- CuNi7O48Ta16 (P-1): HSE volume 11.3 Å^3/atom
- IrZr2 (I4/mcm): GGA-PBEsol E_f -0.67 eV/atom
- BaO2Sn (P21/c): r²SCANh net magnetic moment μ 0.00 Bohr magnetons per atom
- SbZr3 (I-4), no spin: r²SCAN volume 23.2 Å^3/atom
- Ta5W4 (I4/mmm): r²SCAN E_f -0.09 eV/atom
- C2LaLiO6 (C2/c): r²SCAN E_f -2.35 eV/atom
- AsLa4Te7 (P-4m2): r²SCAN volume 31.4 Å^3/atom
- Cs2F6NaRh(1 1 1) (Fm-3m): band alignment (HSE06, as a correction to r²SCAN+rVV10) (remark: about 1.7 eV more on a face of like energy) HSE06 driving force for water oxidation at pH 7 0.25 eV